PBE predicts that Mn3Ge in P6_3/mmc, #194 has a lattice constant a of 5.159 Å and a lattice constant c of 4.174 Å. Experimentally, it has a = 5.347 Å (D0_19, composition Mn3.4Ge).

PBEsol gives SiGe in R-3m, #166 a lattice constant a of 3.921 Å and a lattice constant c of 19.18 Å.

PBE gives GaAl2PAs2 in P3m1, #156 a lattice constant a of 4.000 Å and a lattice constant c of 9.806 Å.

r2SCAN gives the N_C defect in Si5C in I-4m2, #119 (substituted fraction x = 1/5) a lattice constant a of 3.595 Å, a lattice constant c of 15.26 Å, a mean distance from the doped site to its 4 nearest neighbours of 2.071 Å and a change in volume per atom of -0.168 %.

PBEsol gives Li2ScSbS4 in C2/m, #12 a lattice constant a of 12.26 Å, a lattice constant b of 3.740 Å, a lattice constant c of 6.586 Å, a density of 3.453 g/cm³, a mean distance to the nearest neighbour of 2.612 Å and a mean distance from Sb to its 6 nearest neighbours of 2.695 Å.

rVV10 predicts that MnTaSe2Te2 in P-6m2, #187 (remark: not the ground state) has a lattice constant a of 3.571 Å and a lattice constant c of 13.23 Å.

r2SCAN gives the O_N defect in TiHfCN in R3m, #160 (dopant: O, 14.3%) a lattice constant a of 3.146 Å, a lattice constant c of 15.38 Å, a mean distance from the doped site to its 6 nearest neighbours of 2.294 Å and a change in volume per atom of 0.229 %.

PBE predicts that ZnSnO3 in C2/m, #12 has a lattice constant a of 13.03 Å, a lattice constant b of 3.272 Å, a lattice constant c of 6.170 Å, a density of 6.044 g/cm³, a mean distance to the nearest neighbour of 1.987 Å and a β of the conventional cell of 104.2 °.